Relaxed structures from a DFT study of one impact of a neutral 5 eV Cl atom on amorphous SiO2 with 1.4 free OH per nm²; incident along the normal, on a line that passes 0.34 Å from O 0.6 Å below the top and 1.46 Å from Si 1.2 Å below the top

They can include metastable forms, forms that only their symmetry keeps from distorting, and reference structures, such as a clean host or a free molecule. Many lattices were held, and may come from another functional. Learned potentials proposed many of the starting structures, and made any amorphous part.

A slab after an impact (1 Cl, 16 H, 116 O and 58 Si atoms, net moment 1 μB), relaxed in r2SCAN with the first 38 atoms held:
191
Lattice="11.8639 12.0409 0 -12.2324 12.0409 0 0 0 24" pbc="T T F"
H -5.553 8.504 2
H 6.495 8.504 2
H 1.397 2.37 2.221
H -0.609 11.547 2.235
H 1.212 14.411 2.221
H -6.341 16.294 2.189
H 5.707 16.294 2.189
H -0.793 23.588 2.235
O 0.269 11.59 2.618
O 0.085 23.631 2.618
O 0.771 2.226 2.933
O 0.587 14.267 2.933
O -4.071 15.686 3.092
O 7.977 15.686 3.092
H -1.415 4.226 3.212
H -1.599 16.267 3.212
Si -5.477 8.685 3.449
Si 6.571 8.685 3.449
Si -5.627 15.999 3.436
Si 6.421 15.999 3.436
O -4.856 10.182 3.744
O 7.192 10.182 3.744
Si -11.461 12.805 3.654
Si 0.587 12.805 3.654
H 2.94 4.14 3.884
H 2.756 16.181 3.884
Si -2.604 3.98 4.027
Si -2.789 16.021 4.027
O -4.499 7.546 4.092
O -6.972 8.57 4.086
O 5.076 8.57 4.086
O -6.291 14.709 4.147
O 5.757 14.709 4.147
O -4.683 19.587 4.092
O -9.996 12.446 4.21
O 2.052 12.446 4.21
O -5.744 17.223 4.481
O 6.304 17.223 4.481
O -3.044 12.076 4.451
O 8.836 12.186 4.585
O -0.438 0.774 4.669
O -2.98 5.381 4.822
O -0.522 12.902 4.801
O -2.331 2.656 4.902
O -2.522 14.674 4.875
O -3.185 17.4 4.85
Si -4.396 6.18 5.01
O -8.155 10.797 5.015
O 3.874 10.831 4.966
Si -4.026 10.877 4.958
Si 7.885 10.934 5.013
Si -4.587 18.235 5.01
Si -2.057 13.162 5.179
Si 9.972 13.177 5.202
Si -7.816 9.25 5.3
Si 4.235 9.302 5.283
Si 2.66 16.32 5.346
Si 2.921 4.316 5.353
Si -8.978 12.126 5.447
Si 3.085 12.163 5.438
O 2.476 17.915 5.445
O 2.867 5.915 5.495
O 2.857 8.486 5.611
Si -6.947 14.62 5.644
Si 5.103 14.666 5.639
O 2.65 20.501 5.592
O -3.08 9.776 5.734
O -7.853 13.278 5.701
O 4.218 13.304 5.726
O 8.868 9.918 5.843
O -5.138 11.539 5.99
O 6.679 11.472 5.993
O -7.892 15.882 5.965
O 4.091 15.881 5.977
O 1.766 3.559 6.245
O 1.494 15.53 6.198
Si 2.71 7.139 6.512
Si 2.413 19.148 6.463
O -4.684 6.344 6.596
O -6.865 9.081 6.617
O 5.164 9.261 6.626
O -4.88 18.561 6.567
O 6.353 14.926 6.652
O -9.815 11.901 6.831
O 2.251 11.929 6.818
O -2.07 13.021 6.783
O 10.271 13.068 6.779
O -5.8 14.777 6.79
O 0.974 19.041 7.228
O 1.297 6.92 7.296
Si -2.85 9.551 7.336
O -2.835 3.268 7.506
Si 9.036 9.731 7.455
O 3.919 7.184 7.617
Si -5.012 11.609 7.602
Si 6.912 11.755 7.584
O 7.818 13.079 7.606
O -3.236 15.252 7.613
O 3.634 19.072 7.554
Si 7.539 14.666 7.705
Si 1.381 3.305 7.824
O -3.217 8.06 7.833
O -1.375 9.974 7.831
O -0.605 15.068 7.796
Si 1.002 15.358 7.756
O -3.325 20.213 7.837
Si -1.62 2.217 7.871
Si -1.979 14.217 7.89
O -0.217 3.021 7.965
Si -7.215 8.24 7.974
Si 4.889 8.439 8.002
O -3.887 10.556 8.039
Si -4.705 14.651 7.959
Si -4.578 19.204 8.02
O -1.798 22.356 8.008
Si -4.424 6.992 8.061
O 7.764 10.487 8.127
O -4.47 13.047 8.106
Si 1.758 12.413 8.296
Si -10.199 12.372 8.351
O -10.073 14.016 8.401
O 1.769 14.052 8.394
O 1.762 4.691 8.634
O -5.809 7.701 8.575
O 6.299 7.892 8.58
O -6.297 11.418 8.572
O 0.236 11.921 8.589
O 5.708 12.129 8.628
O 1.326 16.763 8.559
Si 0.856 18.34 8.708
Si 1.203 6.235 8.781
O -11.73 11.982 8.769
O -8.003 9.208 8.983
O 4.183 9.449 9.039
Si -0.693 10.699 9.126
O -3.986 5.911 9.195
O 9.859 13.494 9.232
O 7.099 15.046 9.196
O -4.167 18.139 9.157
O -2.19 13.452 9.29
Si -0.92 22.879 9.275
O -0.283 6.152 9.438
O -9.199 11.602 9.389
O 2.723 11.711 9.403
O -5.109 15.168 9.448
O -0.591 18.333 9.44
O 1.689 19.421 9.625
O 1.987 7.323 9.744
O 0.295 9.589 9.752
O -0.019 21.633 9.777
Si -8.503 10.284 10.073
Si 3.558 10.5 10.107
O -1.846 11.197 10.212
Si -6.002 11.671 10.187
Si -3.03 12.363 10.216
O 7.626 11.787 10.345
Si 6.025 12.234 10.268
Si 9.098 12.569 10.339
O -4.393 11.373 10.384
O 10.255 11.389 10.441
Si 1.017 20.622 10.524
Si 1.265 8.568 10.552
O -6.224 13.197 10.705
Si -3.822 18.187 10.75
Si -3.793 5.743 10.821
Si 7.361 14.746 10.773
O -7.162 10.764 10.893
O 4.831 11.262 10.865
Si -5.047 14.323 10.852
Si -0.623 6.359 11.042
O -9.589 9.502 11.023
O 2.526 9.559 11.019
O 6.048 13.719 11.006
Si -0.92 18.63 11.035
O -2.484 19.071 11.022
H 6.382 6.992 11.111
O -2.247 6.189 11.18
O -3.651 13.548 11.217
O -4.204 4.219 11.327
O 8.645 13.841 11.305
O -3.386 16.685 11.295
O 0.161 7.756 11.492
O -4.822 6.701 11.63
H -4.648 7.651 11.648
O -5.052 18.797 11.605
O 0.061 19.827 11.585
O 0.067 5.252 12.005
O -0.68 17.34 11.984
H -0.409 4.42 12.14
H -1.438 16.734 12.068
Cl -5.528 15.591 12.359
